* Cr3Mn3In2 in P4/mmm: r2SCAN magnetization M 0.0 μB/atom
* FeNi3GaGe3 in Pm, double counting: fixed, bands: r2scan, kelvin: 600: r2SCAN+DMFT at 600 K with a fixed double counting proportion of states on the magnetic ions at the poorer edge of the DMFT band gap, defined as 0 if the gap is absent or set by a broad band 0.00 %